1. CH<sub>2</sub>NCCH* on Al/Cu-terminated θ-CuAl<sub>2</sub>(101): detailed balance with unit sticking on optB88-vdW//rev-vdW-DF2 (remark: the same calculation in rev-vdW-DF2 missed its lab check on binding energies) log10 of the desorption rate constant in s⁻¹ (200 °C) -8.6, log10 of the desorption rate constant in s⁻¹ (300 °C) -3.8, log10 of the desorption rate constant in s⁻¹ (400 °C) -0.5
2. F_ad on the Al/Ru-terminated (110) facet of RuAl: detailed balance with unit sticking on RPBE//rev-vdW-DF2 (remark: the same calculation in rev-vdW-DF2 missed its lab check on binding energies) log10 of the desorption rate constant in s⁻¹ (200 °C) -29.8, log10 of the desorption rate constant in s⁻¹ (300 °C) -22.2, log10 of the desorption rate constant in s⁻¹ (400 °C) -16.8
3. CH<sub>3</sub>NH<sub>2</sub>* on Al-terminated D0₂₃ (tI16) ZrAl<sub>3</sub>(110): detailed balance with unit sticking on rev-vdW-DF2 (remark: this method missed its lab check on binding energies) log10 of the desorption rate constant in s⁻¹ (200 °C) 5.4, log10 of the desorption rate constant in s⁻¹ (300 °C) 7.2, log10 of the desorption rate constant in s⁻¹ (400 °C) 8.5
4. AlH2(Me-amd) adsorbed on Al-terminated NiAl(100), Me-amd: N,N'-dimethylacetamidinate: detailed balance with unit sticking on RPBE//rev-vdW-DF2 (remark: the same calculation in rev-vdW-DF2 missed its lab check on binding energies) log10 of the desorption rate constant in s⁻¹ (200 °C) 0.4, log10 of the desorption rate constant in s⁻¹ (300 °C) 4.1, log10 of the desorption rate constant in s⁻¹ (400 °C) 6.6